Simulation summary

crystal	space group	system	theory	remark	result
gaseous Zr(vinyl)Cl3	-	name: trichloro(vinyl)zirconium	G0W0@ωB97X-D3(BJ)//ωB97X-D3(BJ)	not checked against measurements	binding energy of occupied level 13 counted down from the HOMO, degenerate levels counted once 25.0 eV; binding energy of occupied level 14 counted down from the HOMO, degenerate levels counted once 38.3 eV
HCOOH on an initially clean (100) surface of Si$_{0.5}$Ge$_{0.5}$ with tilted (buckled) dimers in a p(2×2) arrangement	-	coverage 0.82 per nm², intact	r2SCAN+rVV10	one random arrangement of the alloy	min. d(O–Si), adsorbate O to surface Si 1.83 Å; largest change in oxygen-hydrogen bond length on adsorption 0.081 Å; largest change in carbon-oxygen bond length on adsorption -0.067 Å; largest change in carbon-hydrogen bond length on adsorption -0.007 Å
m-HfO$_{2}$	-	Sc–Cu complex (Sc$_{Hf}$–Cu$_{i}$), net spin 1 μB at charge -1 and 0 μB at charge -2	DD-r2SCAN	one charge is never the lowest (negative U)	trap level E$_{t}$ − E$_{v}$ (2-/-) 5.43 eV; trap depth E$_{c}$ − E$_{t}$ (2-/-) 1.15 eV
corundum (Al$_{2}$O$_{3}$)	-	C–Zn complex (C$_{Al}$–Zn$_{Al}$), charge +2, spin 1, about C1 symmetry, nucleus: O with 3 Al at 1.79 to 1.88 Å, 2.51 Å from the atom with the most spin	hybrid DFT (HSE06)	-	¹⁷O hyperfine coupling (A$_{xx}$ + A$_{yy}$ + A$_{zz}$)/3 -8.72 MHz; axial component of the ¹⁷O hyperfine tensor, (A∥ − A$_{iso}$)/2 -5.24 MHz; ¹⁷O quadrupolar coupling constant C$_{Q}$ 3.80 MHz; η$_{Q}$ 0.21; net spin within the atom's Voronoi cell 0.068 electrons; atomic s spin population ρ$_{s}$ (PAW sphere) 0.003 electrons
a-GaZnO (Ga:Zn = 1:2)	-	O atom (bonded to 1 Ga and 3 Zn at 1.87 to 2.13 Å) (the higher in coupling of 2 such), defect-free, quenched sample 7	HSE06 on r2SCAN geometries	such values missed their lab check; a learned potential made the glass	¹⁷O NMR quadrupolar coupling parameter C_Q 3.72 MHz
a-SiO$_{2}$ with 4.1 surface OH sites per nm²	-	band of the symmetric C-H stretch of CH3 bonded to O (the lower in wavenumber of 2 such; one mode per cell) at the reacting site after the step O-H* + O-Hf(OMe)3* → (O)2Hf(OMe)2* + MeOH (earlier: Hf(OMe)4 monomer binds at O-H and loses OMe as MeOH), 1.5 nm² cell	DFT-PBEsol	such values missed their lab check in r2SCAN+rVV10; one small patch, and a learned potential made the glass; the product may have lower forms	harmonic frequency 2825 cm⁻¹
clean GaAs(001)-c(4×4)β surface	-	neutral Cd atom on Ga's site, 1.28 nm² cell	RPBE//r2SCAN+rVV10	r2SCAN+rVV10 missed its lab check; may include the trapping of the dopant's carrier	subsurface segregation energy from the ninth to the third atomic plane (negative if favourable) -0.21 eV; segregation energy from the ninth to the fifth atomic layer (negative if favourable) 0.04 eV; E$_{seg}$ (atomic layer 9 → 7, negative = favorable) -0.05 eV
CMo	P$\bar{6}$m2, No. 187	Be diffusing by the vacancy mechanism, on Mo's site, paired with a vacancy of Mo	RPBE on r2SCAN geometries	not checked against measurements	solute–vacancy binding energy (positive = attractive) 0.40 eV
otherwise clean GaAs(110) surface	-	reaction Al(CH3)2* → AlCH3* + CH3* (decomposition of an adsorbed fragment; the group's CH3 moves to a surface Ga atom that is bonded to its site, and its Al atom bonds to a surface As atom that is two bonds from its site) at two bonded surface atoms (Ga-CH3 and As-Al(CH3)2), 1.35 nm² cell	r2SCAN+rVV10	not checked against measurements; the initial surface has a lower form; the surface rearranged as it relaxed	ΔE$_{rxn}$ 0.24 eV; best-site reaction energy to the product, among the sites sampled 0.18 eV
CF/Si(111):H, with each top-layer Si bonded to a single H	-	coverage 0.87 per nm², reacted: CHF (with H from the surface, on Si)	r2SCAN+rVV10	-	min. d(C–Si), adsorbate C to surface Si 1.85 Å; min. d(C–H), adsorbate C to surface H 1.09 Å
amorphous mixed oxide of indium, gallium and zinc in the atomic proportions 1:1:4	-	O atom (of a hydroxyl; neighbours Zn at 1.97 Å (which has 4 O), Zn at 2.08 Å (5 O), Zn at 2.21 Å (5 O); H at 0.976 Å; 0.98 Å from the defect) at interstitial H (charge +1; as a hydroxyl; nearest metals Zn at 2.4 Å, Zn at 2.5 Å, Zn at 2.5 Å, Zn at 2.7 Å and In at 3.2 Å)	DFT (r2SCAN)	such values missed their lab check; a learned potential made the glass	¹⁷O NMR quadrupolar coupling parameter C_Q -5.67 MHz; asymmetry parameter η of the electric field gradient tensor 0.54
Mo at the Ir(111)/β-Si$_{3}$N$_{4}$(0001) coincidence interface	-	one solute atom per 1.60 nm², matched at 25:3 surface cells, rotated by 30°, Si3N4 strained by 3.2% and 3.2%	DFT (r2SCAN)	this method missed its lab check; an idealized interface, with no sites tried inside the Si3N4; the fracture surfaces are metastable	change in Griffith work of interfacial separation per solute atom (Rice-Wang, negative if embrittling), solute on the iridium fracture surface 0.04 eV; ΔW$_{sep}$ per unit area, solute staying with the Ir slab on separation 0.00 J/m^2
bare TiO$_{2}$(110) in the rutile structure	-	ordered monolayer of the amine C12H27N (R-NH2 → RNH2*, R = dodecyl)	BEEF-vdW on rev-vdW-DF2 geometries	not checked against measurements; sensitive to the slab's thickness; a small difference, which magnifies errors	ΔE$_{rxn}$ per additional molecule for a coverage change from 2.61 to 3.49 nm⁻² (exothermic if negative) -0.1 eV
clean Cu(110) + 8.4 Br/nm²	-	recoil ejection of Br from the surface, kick along the outward normal to the Br atom, which has 5 Br-Cu bonds to the surface and lies 0.16 Å below the highest atom, 0.72 nm² cell at 0 K	RPBE on r2SCAN geometries	the same calculation in r2SCAN missed its lab check on differences between elements' cohesive energies	unrelaxed removal energy of neutral Br (all atoms fixed) 1.98 eV
a-InGaZnO$_{4}$ cooled at a rate of 3 × 10¹² K/s	-	Zn atom (bonded to 4 O; to 5 O without the defect; 3.81 Å from the defect) at an O vacancy with one H 2.1 Å away (charge -1; as H on metal; the missing O was bonded to 2 In, 1 Ga and 1 Zn; the metals nearest to the vacant site are In at 1.3 Å, In at 2.1 Å, Ga at 2.3 Å, Zn at 2.7 Å and Ga at 3.4 Å)	DFT (r2SCAN)	such values missed their lab check; a learned potential made the glass; metals trap two of the electrons, and in HSE06 such forms are almost never as stable as charge +1	zinc-67 quadrupolar coupling C_Q -23.4 MHz; asymmetry parameter η of the electric field gradient tensor 0.63
Cr(C$_{2}$H$_{4}$NO$_{2}$)(OH)(H$_{2}$O)$_{3}$⁺ (aq)	-	octahedral, quartet, ligand bound by 1 amine N and 1 carboxyl O; ligand, in any protonation state: glycinate	ωB97M-V/SMD//B3LYP-D4 with no outer waters	-	ligand carboxyl O–Cr Wiberg bond order 0.37; Cr–N(amino) WBI 0.41; WBI of the Cr–O(hydroxide) bond 0.62; lowest Cr–H2O bond order (Wiberg) 0.28; Cr–H₂O Wiberg bond order (highest value) 0.32
Sr-doped antipolar orthorhombic Pbca Hf$_{0.5}$Zr$_{0.5}$O$_{2}$ with 6.25% Sr on the cation sites and 3.12% charge-compensating O vacancies on the O sites	-	clamped to the polar phase's (111) plane at 0% biaxial strain, in its own lowest orientation, one quasi-random Hf15Zr15Sr2O62 cell	DFT (r2SCAN)	not checked against measurements	shortest lattice parameter of the pseudocubic cell 5.039 Å; b$_{pc}$ (a$_{pc}$ ≤ b$_{pc}$ ≤ c$_{pc}$) 5.133 Å; longest pseudocubic lattice constant 5.285 Å
monoclinic O$_{2}$Zr	P2$_{1}$/c, No. 14	Au at the Zr position (Au$_{Zr}$), charge -1	DFT (r2SCAN)	such values missed their lab check, which had only other elements	initial-state Zr 3d core-level shift ΔE$_{B}$ with respect to the perfect crystal for the atom at 3.0 Å from the defect centre 0.00 eV; initial-state Zr 3d core-level shift ΔE$_{B}$ with respect to the perfect crystal for the atom at 3.2 Å from the defect centre -0.06 eV; Zr 3d E$_{B}$(defective) − E$_{B}$(pristine), initial state only, single atom, 3rd highest value of 3 kinds of site at 3.6 Å from the defect centre -0.35 eV; Zr 3d BE shift vs. defect-free bulk in the initial-state approximation (single atom 3.6 Å from the defect centre, 2nd highest in value of 3 environments at this distance) -0.28 eV; initial-state Zr 3d core-level binding-energy shift relative to the perfect crystal (single atom 3.6 Å from the defect center, highest value among 3 inequivalent sites at that distance) -0.15 eV; initial-state Zr 3d core-level shift ΔE$_{B}$ with respect to the perfect crystal for the atom at 3.7 Å from the defect centre -0.23 eV
Dy$_{2}$O$_{3}$	Ia$\bar{3}$, No. 206	interstitial Pd atom (Pd$_{i}$), with the pure elements as reservoirs	r2SCAN with HSE06 band edges	a lower state may be missing; the guest's 4f shell is frozen; not checked against measurements	energy of defect formation with the Fermi level at the gap centre 3.38 eV; favored charge state for the Fermi level at the gap center 1 e
zinc-blende GaSb	F-43m	Cu on Ga's site, net spin 1 μB at charge -1 and 0 μB at charge -2	hybrid DFT (HSE06)	depends on the cell's size; such energies were too low in their lab check	photon energy of vertical emission on electron capture at charge -1, if radiative 0.49 eV; vertical optical ionization energy, electron to the conduction band, initial charge state -2 0.56 eV; vertical PL energy, valence band hole captured by the defect at q = -2 0.20 eV; vertical optical transition energy for hole ionization at q = -1 0.27 eV
inward diffusion of N at the Si-terminated hexagonal MoSi2(10-11) surface	-	the most weakly bound atom of an adsorbed layer of 5.6 N atoms/nm² (4 per cell), with the others left on the surface, from its most stable site on the surface to that up to 2.15 Å deep	BEEF-vdW on rescaled rev-vdW-DF2 geometries	not checked against measurements; the layer reconstructs the surface, and other reconstructions may be lower; metastable, as a structure with another adatom moved lies lower; a whole plane shifted sideways, so it may depend on the slab's size; a lower route may have been missed; the saddle leads to a state with another adatom moved	overall energy barrier without zero-point correction 1.14 eV
product complex for the gas-phase ligand-exchange reaction GeH$_{4}$ + AlI$_{3}$ → GeH$_{3}$I + AlHI$_{2}$	-	singlet	ωB97X-D3(BJ)	-	Ge–H distance (bond broken in the reaction) 3.19 Å; germanium-hydrogen bond order from Mayer analysis for the bond that the reaction breaks 0.00; Al–I distance (bond broken in the reaction) 2.75 Å; aluminum-iodine bond order from Mayer analysis for the bond that the reaction breaks 0.48; Ge-I internuclear distance for the bond formed in going from reactants to products 2.53 Å; Mayer bond order (MBO) of the Ge–I bond created during the reaction 0.91
O-deficient site (V_O) with added S close to the a-HfO$_{2}$/a-In$_{3}$GaZn$_{2}$O$_{8}$ interface	-	0.1 Å into the amorphous HfO2 from interface 1	hybrid DFT (HSE06)	one site in one model; the glass itself may hold the carrier; the defect moves or rebonds away from this site; includes a wider rearrangement of the stack; its depth differs with its charge; this method missed its lab check	E(+6/+4) − E$_{V}$, with E$_{V}$ of amorphous In$_{3}$GaZn$_{2}$O$_{8}$ 1.28 eV; E(+4/0) − E$_{V}$, with E$_{V}$ of amorphous In$_{3}$GaZn$_{2}$O$_{8}$ 1.67 eV
AlF$_{3}$	-	struck Al lattice atom, α-AlF3 structure, bonded to 6 F, 176-atom cell at 0 K, kicked along [0.3 0.7 -1 0.59], 9° from pointing at a bonded neighbour, on a line that passes 0.3 Å from the F atom 1.8 Å ahead	r2SCAN molecular dynamics	not checked against measurements; from the kinematics of one head-on collision with a free atom	lowest Xe ion impact energy that can deliver the threshold recoil for any residual damage 114 eV; minimum electron kinetic energy to reach the recoil threshold for any residual lattice damage 524 keV